First-principles data

crystal, symmetry, system, functional, remark, result, experimental value
wurtzite CdSe, P63mc, -, AM05, without LO-TO splitting, highest phonon wavenumber at q = 0 (without LO–TO splitting) 181 cm⁻¹, -
Ge3 Ni2 Pt2 Si1, Pm, uniaxial strain ε = +1% along [001], DFT-r2SCAN, -, volume 14.6 Å³ per atom, -
YAl4N5, R-3m, -, DFT-r2SCAN, -, theoretical Eg 0.74 eV, -
C3 Ge1 Si3 Sn1, P3m1, under an applied pressure of 1 GPa, rev-vdW-DF2, -, density of states within about 0.4 eV of the Fermi energy 0.153 states/eV per atom, -
Cu7 Li1 O4, C2/m, -, DFT-PBEsol, -, volume 12.5 Å³ per atom, -
Au1 Na3, Fm-3m, -, DFT-PBEsol, -, elastic stiffness coefficient c44 16.95 GPa; ν (Hill average) 0.347, -
sodium niobate, Amm2, -, DFT-PBEsol, -, minimum optical phonon frequency ω_min at the Γ point (imaginary modes negative) 54.55 cm⁻¹; mean high-frequency relative permittivity 5.349; orientationally averaged refractive index in the long-wavelength limit 2.313, -
Ba2 O6 Sn1 Zr1, Fm-3m, -, DFT-PBE, -, total (electronic + ionic) dielectric constant 28.0, -
PbCdSSe, P63mc, -2.25% uniaxial strain along [0001], DFT-PBE, -, "E(ε) − E(0) 2.953 meV per atom; σ (uniaxial, tension positive) -1.363 GPa", -
IrRh, P4/mmm, "-2.25% biaxial strain in the (001) plane, other dimensions held", vdW-DF-cx, -, minimum optical phonon frequency ω_min at the Γ point (imaginary modes negative) 183.9 cm⁻¹, -
Fe1 I1 P1, Pmn21, -, revPBE, -, Hill shear modulus 57.34 GPa; E_VRH 140.8 GPa; ν (Hill average) 0.228; longitudinal acoustic velocity (polycrystalline average) 5.131 km s⁻¹; transverse elastic wave velocity in the polycrystal 3.047 km s⁻¹, -
C1 Si3, Pmma, -, DFT-r2SCAN, -, volume 15.4 Å³ per atom, -
SnSi3Ge4, Pmm2, +2% biaxial strain in the (001) plane, DFT (LDA), -, E(ε) − E(0) 7.078 meV per atom; ⟨σ∥⟩ (tension positive) 2.457 GPa, -
GeSi3, P-4m2, -, Tersoff (force field), -, volume 20.6 Å³ per atom, -
HfTa3Si4, Pmm2, -, PET-OMat-S (machine-learned potential), -, minimum optical phonon frequency ω_min at the Γ point (imaginary modes negative) 13.65 cm⁻¹, -
cubic perovskite strontium hafnate, -, -, DFT (LDA), -, theoretical Eg 3.66 eV, band gap 6.1 eV (cubic perovskite)
rocksalt silver chloride, -, uniaxial strain ε = +1.5% along [001], DFT-r2SCAN, -, crystallographic density Dx 5.558 g/cm³; average nearest-neighbor distance 2.758 Å; min. Cl–1NN distance 2.758 Å; longest Cl–X distance (X = first-shell neighbor) 2.814 Å; average strain perpendicular to the loading direction -0.516 %, "unstrained AgCl (cerargyrite, Fm-3m): density 5.6 g/cm³"
Sn1 Ti1, P63mc, -, DFT-PBEsol, -, volume 23.3 Å³ per atom, -
Ge1 O4 Si1, I-4, under biaxial strain of -1.2% in the (110) plane, DFT-r2SCAN, -, CBM effective mass 0.53 mₑ, -
ZnSn2O3, -, sheet, DFT-r2SCAN, -, theoretical minimum direct band gap 2.544 eV, -
Cr1 F5 Ga1, Immm, under biaxial strain of +1.5% in the (010) plane, DFT-PBEsol, -, density of states within about 0.2 eV of the Fermi energy 0.187 states/eV per atom; spin polarization ratio near the Fermi energy 100 %; maximum local spin moment 3.676 μ_B; ⟨σ∥⟩ (tension positive) 4.118 GPa, -
valentinite (antimony trioxide), -, under biaxial strain of +3% in the (001) plane, DFT-PBEsol, doubtful, E(ε) − E(0) 6.092 meV per atom, -
Bi1 Ge1 Sc1 Te4, I-4m2, uniaxial strain ε = +2% along [001], PET-MAD-S 1.6 (machine-learned potential), -, volume 32.6 Å³ per atom, -
GaAl2PAs2, P3m1, +1.5% biaxial strain in the (0001) plane, GW (G₀W₀@PBE), -, theoretical Eg 1.50 eV, -